Calculated properties

diamond cubic Si in Fd3̄m, no. 227, zinc at a substitutional site, charge 0, spin 1, about C3v symmetry, nucleus: Si with 4 Si at 2.35 to 2.37 Å, 3.84 Å from the atom with the most spin, mean of 6 alike by DD-PBE0 on HSE06 geometries (remark: the ground state is unsure; sensitive to the k-mesh) → net spin within the atom's Voronoi cell 0.036 electrons